Simulation summary

r²SCAN run on Ba2LuBO2N2 (C2/m) finished: mean atomic volume = 16.7 A^3/atom
r²SCAN run on samarium technetium germanide SmTc₂Ge₂ (I4/mmm), (103) surface finished: surface energy = 1.31 J/m2
the study of a defect in DD-RSH-CAM (with r2SCAN+rVV10's lattice and size correction) run on hafnium tin oxide HfSnO₄ (P2₁2₁2), H at an interstitial site finished: interstitial H donor level below the CBM (DD-RSH-CAM) = 0.39 eV, defect acceptor ionization energy E_A − E_V from DD-RSH-CAM = 5.80 eV, depth of the deepest CTL from the closest band edge (DD-RSH-CAM functional) = 0.39 eV, ΔE_form(H_i, q = +1, E_F = E_VBM) from DD-RSH-CAM with a H₂(g) reservoir = -3.41 eV
r²SCAN run on hafnium aluminum carbide Hf₃Al₃C (Fd-3m) finished: formation energy from the elements = -0.59 eV per atom
r²SCAN run on sodium gallium antimonide Na₃Ga₃Sb₄ (I-43d) finished: net magnetic moment μ = 0.00 Bohr magnetons per atom
r²SCAN run on Na22Ge4S9 (P1) finished: compression modulus = 21 GPa
r2SCAN0 run on BeAl15Hf7AsO40 (P1) finished: theoretical band gap = 7.21 eV
r2SCAN+U run on AlVO4 (P3121), (01-12) surface, on: cation finished: NH₃ adsorption energy at a metal or metalloid cation site = -2.65 eV
r²SCAN run on intermetallic BaPd₂Sn(210) slab (Pnma) finished: electron work function = 3.43 eV
PBEsol run on SnPbGa₃Ti₁₀C₆ (P3m1) finished: net magnetic moment μ = 0.00 Bohr magnetons per atom
r²SCAN run on chromium rhenium boride Cr₄ReB₃ (I4/mcm), (103) surface finished: electron work function = 4.51 eV
r²SCAN run on aluminum titanium oxide Al₄TiO₈ (C2/m) finished: shear modulus μ = 104 GPa, elastic modulus = 263 GPa
r²SCAN run on thorium copper germanide ThCu₂Ge₂ (I4/mmm), (112) surface finished: electron work function = 4.31 eV
HSE06 run on rubidium lutetium hydride Rb₃LuH₆ (P2₁/c) finished: theoretical band gap = 4.17 eV
r2SCAN with independent particles and HSE06's gap, at 589 nm run on Ruddlesden-Popper TiSr₂O₄ (I4/mmm), gap: HSE06, wavelength: 589, thickness: 500 finished: refractive index at 589 nm (for photon energies below the direct gap) = 2.11, double refraction at 589 nm (if that is longer than the direct-gap wavelength) = 0.032
r²SCAN run on intermetallic LiHfCu₄(111) slab (F-43m) finished: surface energy = 1.57 J/m2
r²SCAN run on yttrium palladium telluride YPd₅Te (P4/mmm) finished: mean atomic volume = 18.3 A^3/atom
r²SCAN run on platinum silicide Pt₄Si (I4₁/amd) finished: formation energy from the elements = -0.47 eV per atom
r2SCAN+rVV10 run on CuTe (P3m1), (0001) surface finished: surface energy = 0.25 J/m2
r²SCAN run on Zr2SnC MAX phase (P63/mmc) finished: formation energy from the elements = -0.88 eV per atom
r²SCAN run on potassium hafnium tin oxide K₂Hf₂SnO₇ (Pnma), (001) surface finished: VBM depth below vacuum = 5.39 eV
r²SCAN run on silver cadmium gallium telluride AgCdGaTe₃ (Cm), (112) surface finished: surface energy = 0.28 J/m2
r²SCAN run on MoTi₃SiB₇ (Cmcm) finished: net magnetic moment μ = 0.00 Bohr magnetons per atom
r2SCAN+rVV10 run on gallium aluminum nitride Ga₃AlN₄ (Cmc2₁), (010) surface finished: VBM depth below vacuum = 5.94 eV